Within transition-state theory on rev-vdW-DF2//r2SCAN+rVV10, the etch step (*O)3SiF + HF(g) → (*O)2SiF2 + *OH (HF breaking the Si-O back bond) on amorphous SiO2 with 4.1 F per nm² (at the Si that starts bonded to F at 1.56, O at 1.61, O at 1.62 and O at 1.64 Å, whose 1.64 Å bond breaks, 1.45 nm² cell) (remark: r2SCAN+rVV10 missed its lab check on barriers; one patch of a glass that a learned potential made; one site of one small amorphous model; the surface is metastable, as it has a lower form) is found to have a log10 of the reaction rate per free site in s⁻¹ from the gas phase at 1 Torr and 25 °C of -12.2, a log10 of the reaction rate per free site in s⁻¹ from the gas phase at 1 Torr and 250 °C of -6.0, a log10 of the reaction rate per free site in s⁻¹ from the gas phase at 1 Torr and 600 °C of -2.6, a log₁₀ of the surface reaction rate constant k (s⁻¹) from the adsorbed state at 25 °C of -6.7 and a log₁₀ of the surface reaction rate constant k (s⁻¹) from the adsorbed state at 250 °C of 1.1.